r²SCAN run on amorphous Ga-Zn oxide (Ga:Zn = 2:1), Ga atom (bonded to 4 O; 3.90 Å from the defect) at interstitial H (charge +1; as a hydroxyl; nearest metals Zn at 2.3 Å, Ga at 2.4 Å, Ga at 2.9 Å, Zn at 3.0 Å and Ga at 3.1 Å) (remark: such values missed their lab check; a learned potential made the glass; includes a lasting rearrangement of the glass) finished: quadrupole coupling C_Q of ⁷¹Ga = 22.4 MHz, field-gradient asymmetry η = 0.04
r²SCAN run on amorphous Ga-Zn-O with Ga:Zn = 5:1, O atom (bonded to 3 Ga; 3.33 Å from the defect) at an O vacancy (charge +2; the missing O was bonded to 3 Ga; nearest metals Ga at 2.0 Å, Ga at 2.1 Å, Ga at 2.7 Å, Ga at 2.9 Å and Ga at 3.3 Å) (remark: not checked against measurements; a learned potential made the glass; includes a lasting rearrangement of the glass; without the cell's charged background, about 0.2 eV higher per unit of positive charge; with the core hole its sign may differ) finished: initial-state O 1s binding-energy shift (relative to its element's mean in the defect-free film) = 0.25 eV, initial-state O 1s binding-energy shift (relative to the same atom without the defect) = -0.32 eV
ωB97X-D3(BJ) run on transition state for the gas-phase protolysis reaction B(CH3)2(OH) + H2O → B(CH3)(OH)2 + CH4, on the S = 0 spin surface finished: H-C distance (forming bond) = 1.40 Å, H-C Mayer bond order (forming bond) = 0.39
r²SCAN ΔSCF on HSE06 geometries run on pseudomorphic Si0.75Ge0.25 on Si(001), Ge atom (bonded to 4 Si at 2.39 to 2.42 Å; 3.8 Å from the defect's centre; 6.2 Å into the Si0.75Ge0.25 from the other interface) at a Ge vacancy (charge -1; spin moment 1 μB; 7.6 Å into the Si0.75Ge0.25 from the interface) in a stack (remark: atoms' shifts narrowly missed their lab check; one small model of the interface; the mean of any spin-split line) finished: core-level Ge 2p binding-energy shift (relative to the same atom without the defect) = -0.33 eV
HSE06 run on monoclinic ZrO2, (La(Zr)–Y(Zr)) defect complex, most stable configuration of each charge state (remark: the pair may not be bound; its two charges lie on unlike sites or axes; it may have changed its form; not checked against measurements) finished: transition level above the valence band top at -2% biaxial strain in the (001) plane (0/-2) = 1.226 eV
LAK on r²SCAN geometries run on bulk BAs (F-43m) in which S substitutes for 6.25% of the As (N_S = 2.3×10²¹ cm⁻³), periodic dopants in charge state q = 0, undoped lattice parameters from r2SCAN, w/o SOC (remark: not checked against measurements) finished: dopant scattering potential for electrons (rms matrix element times cell volume, between states 1.31 Å⁻¹ apart and 0.22 eV from the band edge) = 14 eV Å³
PW6B95-D3(BJ)//ωB97X-D3(BJ) run on pre-reaction complex of the gas-phase ligand exchange Ti(CH3)Cl3 + SiH3N(CH3)2 → Ti(N(CH3)2)Cl3 + SiH3CH3, calculated as a singlet (remark: not checked against measurements) finished: enthalpy at 298 K relative to the separated reactants = -37.7 kJ/mol
RPBE on r²SCAN geometries run on Sb on Ru's site in amorphous Ru50Zr50, mean over sites (remark: the same calculation in r2SCAN missed its lab check; a learned potential made the glass; some hops differ from the host atom's; sites were chosen for an easy hop of the host's atom) finished: activation energy of the vacancy hop relative to Ru's own (barrier difference less binding) = -0.26 eV
r²SCAN+rVV10 run on CoCp2 adsorbed on fluorinated bixbyite In2O3(111), with 3.4 bridging F per nm², molecular adsorption, coverage 0.56 nm⁻² (remark: a self-trapped state could be lower; the gap nearly closes, so it's sensitive to the cell and method; a bond of the surface opens) finished: net Bader charge on the adsorbate = 0.91 e, vacuum level shift on adsorption = -2.26 eV, magnitude of the adsorbate's Hirshfeld spin moment = 0.00 μB
ωB97M-V//r²SCAN+rVV10 run on amorphous ZrF4, ligand transfer F* + SiCl2(CH3)2 → Cl* + SiFCl(CH3)2, which hands Cl to a top Zr atom (originally bonded to 6 F), 1.39 nm² cell (remark: not checked against measurements; one site of one small amorphous model) finished: adsorption energy before reaction (negative if bound) = -0.60 eV, reaction energy (from the separated reactants to the separated products) = -0.18 eV, reaction energy (from the separated reactants to the adsorbed products, before desorption) = -0.89 eV, desorption energy of the gaseous product = 0.71 eV
BEEF-vdW on rev-vdW-DF2 geometries run on pristine (10-10) face of GaN, ordered monolayer of the phosphonic acid C11H23O3P (R-PO(OH)2 → RPO3H* + H*, R = undec-10-enyl, H* on a surface anion), surface density 2.43 molecules per nm², 2 in each cell (remark: not checked against measurements; protons moved, so the layer isn't quite the equation's product) finished: reaction energy per molecule (from the uncoated surface and the gas, negative if favourable) = -5.33 eV
ωB97M-V/C-PCM//B3LYP-D4 run on the aqueous cleavage of the Si-Ge bond of SiH3-GeH3 (a cluster model of SiGe) by HF with H3O⁺, 3 further explicit waters, etchant at 1 mol/L, its parts already together, direct path with no adduct (remark: this method missed its lab check) finished: Gibbs energy of the reactant complex relative to the separated reactants (25 °C) = 44.3 kJ/mol, Gibbs energy of the transition state relative to the separated reactants (Si-F forms, Si-Ge breaks and 3 H transfers, 25 °C) = 142.0 kJ/mol, Gibbs energy of the product complex relative to the separated reactants (25 °C) = -49.0 kJ/mol
r²SCAN run on α-phase Ga2O3 (space group R-3c) with 2.08% of the O atoms replaced by H (1.3×10²¹ cm⁻³), periodic dopants in charge state q = 0, undoped lattice parameters from r2SCAN, w/o SOC (remark: not checked against measurements) finished: Fermi level above the conduction band edge (undoped host with as many electrons in rigid bands) = 1.280 eV, density of states at the Fermi level (undoped host with as many electrons in rigid bands) = 2e+21 per eV per cm³
r²SCAN ΔSCF on r²SCAN+rVV10 geometries run on pristine anatase TiO2(101), O atom (bonded to C; one of 4 alike) of intact adsorbed W(CO)6, 0.86 nm⁻² coverage (remark: its lab check passed, but had no case like this) finished: core-level O 1s binding energy (from the vacuum level of the adsorbate-free surface, calibrated to one measured line) = 539.46 eV, core-level O 1s binding-energy shift (relative to the substrate's own line) = 3.88 eV, initial-state part of the O 1s shift (relative to the substrate's own line) = 2.69 eV, final-state (screening) part of the O 1s shift (relative to the substrate's own line) = 1.19 eV
r²SCAN on HSE06 geometries run on alpha-Al2O3, (Cl(O)–Si(Al)) defect complex, charge +1, spin 1/2, about C1 symmetry, nucleus: O with 3 Al at 1.81 to 1.92 Å, 2.46 Å from the atom with the most spin (remark: this charge is never the stable one) finished: quadrupole coupling eQVzz/h of ¹⁷O = 2.72 MHz, net spin on the atom (in its Voronoi cell) = 0.062 electrons
HISS run on β-Si3N4, (Mg(Si)–Ti(Si)) defect complex, total magnetic moment 1 μB for q = -1 and 0 μB for q = -2 (remark: from an extrapolated curve; such barriers missed their lab check, and real ones can be far lower) finished: classical capture barrier from the configuration-coordinate curves (hole capture at charge -2) = 0.23 eV
HSE06 run on carbon on the silicon site near the interface of SiO2 with the polar faces of 4H-SiC (model 3), 4H-SiC(0001)/a-SiO2, Si face, interface 1, 5.1 Å into a-SiO2, site coordinated by 4 O (remark: one site in one model; one charge is only metastable; includes a wider rearrangement of the stack; its depth differs with its charge; this method missed its lab check; includes rebonding) finished: vertical level above valence band of 4H-SiC (charge -2 to -1) = 0.88 eV, relaxation energy after the vertical transition (charge -2 to -1) = 2.96 eV, mass-weighted displacement ΔQ between the charge states (-1/-2) = 10.2 amu^½ Å
r²SCAN+rVV10 run on one Sb atom on free-standing monolayer GaS with one S vacancy in the upper face, at its deepest site finished: height above the sheet's mid-plane = 2.44 Å, Bader charge of Sb = -0.20 e, Hirshfeld moment of Sb = 0.47 μB, net spin moment = 1 μB, shortest Sb-Ga distance = 2.55 Å
HISS run on Al vacancy in the near-interface region of Si3N4 on polar-face Al0.25Ga0.75N, at 5.8 Å into Al0.25Ga0.75N off interface 1, the Al0.25Ga0.75N (0001) metal-polar face bordering Si3N4, with bonds to 4 N (remark: one site in one model; a metastable level in HSE06; the defect moves or rebonds away from this site; a broken-symmetry spin state; the same calculation in HSE06 missed its lab check) finished: transition level above valence band of Al0.25Ga0.75N (+2/+1) = 0.49 eV
r²SCAN+rVV10 run on held-flat layered hexagonal AlN with 6.25% O substituting on the anion sublattice and 2.08% charge-compensating vacancies on the cation sublattice, clamped to the wurtzite phase's (0001) plane at 0% biaxial strain, Al47N45O3 cell (remark: not checked against measurements) finished: energy relative to the wurtzite film = 404.2 meV per formula unit
LAK on r²SCAN geometries run on amorphous In-Ga-O with In:Ga = 1:2, O atom (bonded to 1 In and 2 Ga; 3.00 Å from the defect) at interstitial H (charge +1; as a hydroxyl; nearest metals Ga at 2.3 Å, Ga at 2.4 Å, In at 2.5 Å, Ga at 3.0 Å and In at 3.0 Å) (remark: such values missed their lab check; a learned potential made the glass) finished: quadrupole coupling C_Q of ¹⁷O = 4.72 MHz
r²SCAN+rVV10 run on clean InSb(110) surface, reaction In(CH3)3(g) → In(CH3)2* + CH3* (dissociative adsorption; In(CH3)2 goes to the Sb atom and CH3 to the In atom) at two bonded surface atoms (bare In and bare Sb), cell cross-section 1.80 nm² parallel to the surface (remark: not checked against measurements) finished: adsorption energy before reaction (negative if bound) = -0.86 eV, reaction energy (from the separated reactants to the product) = -1.34 eV
HSE06 run on V_O + 2H defect close to the β-Ga2O3(-201)/amorphous Al2O3 interface, β-Ga2O3, 3.3 Å from interface 1 (remark: one site in one model; not checked against measurements) finished: binding energy (positive if bound) relative to 2 separate atoms of interstitial H 4.3 Å into the β-Ga2O3 (Fermi level at the CBM of β-Ga2O3) = 1.68 eV
PBE0-D3(BJ)/SMD//B3LYP-D4 with 12 explicit outer waters run on aqueous complexation reaction [WO3(C6H4O2)(H2O)]²⁻ + C6H6O2 = [WO2(C6H4O2)2]²⁻ + 2 H2O, ligand, in any protonation state: catecholate (remark: not checked against measurements, and ωB97M-V/SMD's mean absolute error on binding constants is 2.5 log units) finished: log10 of the equilibrium constant at 25 °C = 4.7
TASK on r²SCAN+rVV10 geometries run on metal-ferroelectric-metal stack of (111)-oriented Pca2_1 HfO2 and Au(111) electrodes at zero bias, monodomain ferroelectric 6 cation layers thick, fcc Au strained to be commensurate with it, sharp interfaces, zero of polarization at cubic fluorite (remark: the same calculation in r2SCAN+rVV10 missed its lab check; the electrode is strained by up to 7.7%; an electrode reconstructed; includes any change in the interface's bonding) finished: change in the electron barrier on polarization switching (pointing away from the electrode minus toward it) = 0.67 eV
PBEsol on r²SCAN geometries run on NbSi2 (space group P6_222), Ga in solid solution, element-rich limits at μi = μi(pure element) or where a vacancy formation energy reaches zero, other compounds neglected (remark: not checked against measurements) finished: equilibrium activation energy of diffusion as an interstitial, from its most stable site (Nb-rich) = 4.60 eV, equilibrium activation energy of diffusion as an interstitial, from its most stable site (Si-rich) = 3.61 eV
r²SCAN on r²SCAN+rVV10 geometries run on HfS2(P-3m1):Cl_S 1.04%, 3.1×10²⁰ cm⁻³, layered bulk crystal, periodic neutral dopants, pristine r2SCAN+rVV10 cell, no SOC (remark: the same calculation in HSE06 missed its lab check) finished: optical effective mass along c (undoped host with as many electrons in rigid bands) = 2.72 m_e, optical effective mass perpendicular to c (undoped host with as many electrons in rigid bands) = 0.485 m_e
r²SCAN run on ZB GaAs, (B(Ga)–H(i)) defect complex, charge +1, Cs symmetry, local vibrational mode: the 5th highest of 6, shared by the defect's B and H (remark: the structure may be metastable in r2SCAN) finished: isotope shift of the harmonic wavenumber (D in place of the defect's H) = -84.2 cm-1, harmonic H/D wavenumber ratio (D in place of the defect's H) = 1.218, isotope shift of the harmonic wavenumber (¹⁰B in place of ¹¹B at the defect's B) = 13.4 cm-1
HSE06 on r²SCAN+rVV10 geometries run on an α-In2Se3-type monolayer of In2Se2Te (Se-In-Te-In-Se from the bottom), uniform polarization reversal at fixed lattice (remark: not checked against measurements; rough at this method's coarser settings; not at this method's own saddle) finished: switching barrier = 20.68 meV per 5-atom cell
r²SCAN run on rhombohedral AlF3, Sc(Al) center finished: Bader charge of the Sc atom (defect charge 0) = 2.29 e, Bader charge of the Sc atom (defect charge -1) = 1.72 e
r²SCAN run on amorphous indium tin oxide (In:Sn = 9:1 in atomic ratio) with interstitial hydrogen, +1 charge state, OH with O bonded to In×3 (2.14/2.33/2.36 Å), d(H···O) = 1.55 Å to the next O (remark: a learned potential made the glass; this method's wavenumbers just missed their lab check) finished: harmonic O-H stretch wavenumber = 2852 cm-1, O-H bond length = 1.009 Å, Bader charge of H = 0.62 e
harmonic transition-state theory on RPBE//rev-vdW-DF2 run on the reaction N2H4* → NH2NH* + H* on Ru(0001) precovered with 2.0 CH2CHCHCH2 per nm², 1.02 nm² cell (remark: any barrier to entering the layer is left out) finished: log10 of the reaction probability per collision from the gas (300 °C, if the layer doesn't block it) = -8.0